Calculated properties

## amorphous Ga2O3, Ga atom (with a share of the trapped electrons; neighbours O at 1.87 and 1.91 Å; H at 1.66 Å; nearest metal Ga at 2.41 Å; 1.66 Å from the defect) at an O vacancy holding one H (charge -1; as H on metal; the missing O was bonded to 4 Ga; nearest metals Ga at 1.9 Å, Ga at 2.1 Å, Ga at 2.2 Å, Ga at 2.3 Å and Ga at 3.2 Å)
r2SCAN ΔSCF results
remark: not checked against measurements; a learned potential made the glass; metals trap two of the electrons, and in HSE06 such forms are almost never as stable as charge +1; without the cell's charged background, about 0.2 eV higher per unit of positive charge
Ga 2p binding energy relative to the average for gallium in the defect-free film: -0.42 eV

## amorphous InGaZnO4, Ga atom (with a share of the trapped electrons; neighbours O at 1.86, 1.86 and 1.94 Å; nearest metal Ga at 2.46 Å; 3.51 Å from the defect) at an O vacancy holding one H (charge -1; as H on metal; the missing O was bonded to 2 In and 2 Zn; nearest metals In at 2.0 Å, Zn at 2.0 Å, In at 2.5 Å, Zn at 2.8 Å and Ga at 3.6 Å)
LAK ΔSCF on r2SCAN geometries results
remark: not checked against measurements; a learned potential made the glass; it may ionize in a larger cell; metals trap two of the electrons, and in HSE06 such forms are almost never as stable as charge +1; without the cell's charged background, about 0.2 eV higher per unit of positive charge
Ga 2p binding energy relative to the average for gallium in the defect-free film: -1.12 eV